Simulation summary

We ran DFT-LDA on Cd2In2SiSn3Sr8 [Fmm2, no. 42] (remark: doubtful: it includes the strain energy of another functional's geometry) and found that its mixing energy relative to Sr4CdInSi2 and Sr4CdInSn2 in the Pmm2 structure is 4.900 meV per atom.